DFT results

product-side complex on the gas-phase ligand-exchange pathway from AlF3 + Zn(C2H5)2 to Al(C2H5)F2 + Zn(C2H5)F, singlet spin state by ωB97X-D3(BJ) => r_Zn–F (bond formed during the reaction) 1.99 Å, Zn-F MBO (bond formed on reaction) 0.35
gaseous ZnF⁻, singlet, anion of: zinc monofluoride by ωB97X-D3(BJ) => Zn-F internuclear distance 1.944 Å
saddle point for the gas-phase MoO2F2 + Zn(C2H5)2 → MoO2(C2H5)F + Zn(C2H5)F ligand-exchange reaction, on the S = 0 spin surface by ωB97X-D3(BJ) => Zn···F separation in the nascent bond 4.06 Å, Mayer bond index for the forming Zn-F bond 0.00
the product complex of the gas-phase ligand exchange RuF5 + Zn(C2H5)2 → Ru(C2H5)F4 + Zn(C2H5)F, quartet by ωB97X-V (remark: spin-contaminated) => r_Zn–F (bond formed during the reaction) 1.78 Å, Zn-F MBO (bond formed on reaction) 0.82
product-side complex on the gas-phase ligand-exchange pathway from TiF4 + Zn(C2H5)2 to Ti(C2H5)F3 + Zn(C2H5)F, singlet spin state by ωB97X-D3(BJ) => r_Zn–F (bond formed during the reaction) 1.94 Å, Zn-F MBO (bond formed on reaction) 0.37
the reactant complex of the gas-phase ligand exchange IrF6 + Zn(C2H5)2 → Ir(C2H5)F5 + Zn(C2H5)F, quartet by ωB97X-D3(BJ) => r_Zn–F (bond formed during the reaction) 2.07 Å, Zn-F MBO (bond formed on reaction) 0.30
saddle point for the gas-phase SiF4 + Zn(C2H5)2 → SiF3CH2CH3 + Zn(C2H5)F ligand-exchange reaction, on the S = 0 spin surface by ωB97X-D3(BJ) => Zn···F separation in the nascent bond 2.32 Å, Mayer bond index for the forming Zn-F bond 0.14
the transition state of the gas-phase ligand exchange TiF4 + Zn(C2H5)2 → Ti(C2H5)F3 + Zn(C2H5)F, singlet path by ωB97X-D3(BJ) => Zn···F separation in the nascent bond 2.24 Å, Mayer bond index for the forming Zn-F bond 0.16
gaseous ZnF(NH2)⁺, doublet, cation of: amidofluorozinc by ωB97X-D3(BJ) => Zn-F internuclear distance 1.710 Å, Zn-N internuclear distance 1.922 Å, ∠F–Zn–N 180 °